First-principles data

r2SCAN on r2SCAN+rVV10 geometries run on a free-standing (010) film of 6 cation layers cut from polar orthorhombic (Pca21) ZrO2, polar axis c, 2×1 cell, bare, doped with 1 Ti for Zr per 54 Å² cell, dopants in the outermost cation layer (remark: not checked against measurements) finished: energy to dissolve rutile TiO2 in the host and precipitate monoclinic ZrO2 = -0.512 eV per Ti, dopant-induced shift in the vacuum-level step ΔE_vac (dopant side minus far side) = -0.13 eV
r2SCAN on r2SCAN+rVV10 geometries run on a free-standing (101) film of 6 cation layers cut from tetragonal (P42/nmc) Hf0.5Zr0.5O2, indexed on a 3.6 × 3.6 × 5.2 Å cell, Hf and Zr in alternate planes, with 2 H2O taken up on each face, doped with 1 Ti for Hf per 45 Å² cell, dopants in the second cation layer at the face with the higher vacuum level before doping (remark: not checked against measurements) finished: energy to dissolve rutile TiO2 in the host and precipitate monoclinic HfO2 = 0.006 eV per Ti